DFT results

MS0 run on Hf3ZrO8 in C2/m finished: calculated smallest direct gap = 4.209 eV